DFT results

Compound; Symmetry; System; Method; Surface energy γ [J/m²]
Ru-Co-Al compound RuCo2Al3; P4/mmm, #123; (110) slab, 4.1 Å film; PBEsol; 2.56